At the r2SCAN level, B20 cobalt monosilicide (space group P2_13, #198) shows a volume of 10.6 Å³ per atom.